## monoclinic RhBr3 (C2/m, #12), at a temperature of 600 K
r2SCAN+rVV10 results
median MFP of heat-carrying phonons: 20 nm
median phonon group velocity (heat-carrying modes): 1.8 km s⁻¹
median τph (heat carriers): 10 ps

## hexagonal La3CuSnS7 (P63, #173), at a temperature of 300 K
r2SCAN results
median MFP of heat-carrying phonons: 47 nm
median phonon group velocity (heat-carrying modes): 2.3 km s⁻¹
median τph (heat carriers): 20 ps

## Cu2FeGeS4 (I-42m), at 600 K
r2SCAN results
median MFP of heat-carrying phonons: 70 nm
median phonon group velocity (heat-carrying modes): 2.7 km s⁻¹
median τph (heat carriers): 27 ps

## monoclinic CuInMo2O8 (C2/c, #15), at a temperature of 600 K
r2SCAN results
median MFP of heat-carrying phonons: 5.4 nm
median phonon group velocity (heat-carrying modes): 2.5 km s⁻¹
median τph (heat carriers): 2.0 ps

## hexagonal AgCoO2 (P63/mmc, #194), at a temperature of 300 K
r2SCAN+U results
median MFP of heat-carrying phonons: 93 nm
median phonon group velocity (heat-carrying modes): 4.7 km s⁻¹
median τph (heat carriers): 19 ps

## β-Ca2SiO4 (P21/c, #14), at a temperature of 300 K
r2SCAN results
median MFP of heat-carrying phonons: 13 nm
median phonon group velocity (heat-carrying modes): 3.7 km s⁻¹
median τph (heat carriers): 3.0 ps

## langasite-type La3Ga5ZrO14, at a temperature of 600 K
r2SCAN results
median MFP of heat-carrying phonons: 2.1 nm
median phonon group velocity (heat-carrying modes): 2.1 km s⁻¹
median τph (heat carriers): 0.91 ps

## tetragonal Mg2NF (I41/amd, #141), at a temperature of 300 K
r2SCAN results
median MFP of heat-carrying phonons: 59 nm
median phonon group velocity (heat-carrying modes): 5.2 km s⁻¹
median τph (heat carriers): 10 ps